DFT results

Within r²SCAN, TiIrBi (F4̄3m) is found to have an electrons per atom (filled shells, Bi 6p) of 3.5 and a band centre from the valence band top (filled shells, Bi 6p) of -3.61 eV.

Within r²SCAN, Ba₂PtSi (P2₁/m) is found to have an electrons per atom (filled shells, Ba 5p) of 6.0, a band centre from the Fermi level (filled shells, Ba 5p) of -14.15 eV, an electrons per atom (filled shells, Pt 5d) of 9.3, a band centre from the Fermi level (filled shells, Pt 5d) of -3.22 eV, an electrons per atom (filled shells, Si 3p) of 3.7 and a band centre from the Fermi level (filled shells, Si 3p) of -2.12 eV.

Y₃Cu (P4/mmm) was studied in r²SCAN, where its electrons per atom (filled shells, Y 4d) equals 2.1, its band centre from the Fermi level (filled shells, Y 4d) equals -1.19 eV, its electrons per atom (filled shells, Cu 3d) equals 9.7 and its band centre from the Fermi level (filled shells, Cu 3d) equals -3.10 eV.

Mn₃Ge₂ (R3̄m) was studied in r²SCAN, where its electrons per atom (filled shells, Mn 3d) equals 5.8, its band centre from the Fermi level (filled shells, Mn 3d) equals -2.61 eV, its electrons per atom (filled shells, Ge 4s) equals 1.5, its band centre from the Fermi level (filled shells, Ge 4s) equals -8.99 eV, its electrons per atom (filled shells, Ge 4p) equals 3.1 and its band centre from the Fermi level (filled shells, Ge 4p) equals -3.39 eV.